First-principles data

| formula | system | method | remark | surface formation energy (mean of both faces) [J/m²] | E_rel (reference: bulk monoclinic P21/c) [meV per cation] | absolute electrostatic potential energy difference between the vacuum regions on either side of the slab [eV] |
|---|---|---|---|---|---|---|
| polar o-phase (Pca21) Hf0.5Zr0.5O2 (010) film with 6 layers of metal ions and vacuum on both sides | spontaneous polarization along c, Hf/Zr/Hf/Zr plane sequence, bare slab | LDA on r²SCAN+rVV10 geometries | not checked against measurements; it may have no barrier to the lower form; only metastable | 2.02 | 602.7 | 0.00 |